DFT results

compound & space group & case & theory & result \\
\hline
CaPt$_4$Si$_2$ & P4$_2$/mnm & Na$_{Ca}$ center, 1 of 4 replaced & DFT (r2SCAN) & lattice constant a 7.774 Å; lattice constant c 3.785 Å; mean distance from the doped site to its 20 nearest neighbours 3.293 Å; change in volume per atom -0.502 % \\
SrTiO$_3$ & Imma & Sb$_{Ti}$ center, 1 of 6 replaced & DFT (r2SCAN) & lattice constant a 5.559 Å; lattice constant b 7.833 Å; lattice constant c 5.567 Å; mean distance from the doped site to its 6 nearest neighbours 1.962 Å; change in volume per atom 1.690 % \\
LaGa6Al & P4/mmm & Hg substituting for Ga (next to 2 Al and 3 Ga), 1 in 24 & DFT (r2SCAN) & lattice constant a 4.672 Å; lattice constant c 7.383 Å; mean distance from the doped site to its 5 nearest neighbours 2.704 Å; change in volume per atom 0.882 % \\
Al8C3N4 & R-3m & In substituting for Al (next to 1 N), 1 in 24 & DFT (r2SCAN) & lattice constant a 3.225 Å; lattice constant c 55.89 Å; mean distance from the doped site to its nearest neighbour 2.035 Å; change in volume per atom 1.657 % \\